Simulation summary

At the r2SCAN+rVV10 level, Cmcm TiSi2(001) on I41/a SrZnF4(101) shows a shortest distance across of 1.71 Å and an interface dipole of 0.261 eV.

According to r2SCAN+rVV10, a SrF$_2$(111)/hexagonal CdS(10$\bar{1}$0) stack has a work of separation of 0.549 J/m², a shortest distance across of 2.35 Å and an interface dipole of -0.814 eV.

At the r²SCAN level, a-Al$_{0.5}$Mg$_{0.5}$O$_{0.76}$N$_{0.33}$ deposited on GaN (remark: a learned potential made the glass) shows an insulator density of 2.89 g/cm³ and an insulator's optical permittivity of 3.24.

According to r2SCAN with hybrid band edges, a-Al$_{0.7}$Ti$_{0.3}$ON$_{0.43}$ deposited on GaN (remark: a learned potential made the glass) has a hole barrier of 0.130 eV.

According to r²SCAN, In2 Mg3 N2 S6 Zn3 (space group Pca2$_1$) has a bulk modulus of 81 GPa.

According to r2SCAN+rVV10, an YSb(100)/Ge(100) stack (remark: this method failed a lab check: work of separation) has a work of separation of 1.19 J/m².

At the r²SCAN level, the (20$\bar{2}$1) surface plane of Al3 Co1 Ni2 Y3 (space group P$\bar{6}$2m) (no spin) shows a surface energy of 1.5 J/m².

According to r2SCAN+rVV10, a Co$_2$FeAl(110)/Sr$_2$Ta$_2$O$_7$(010) stack has a shortest distance across of 1.96 Å and an interface dipole of 1.61 eV.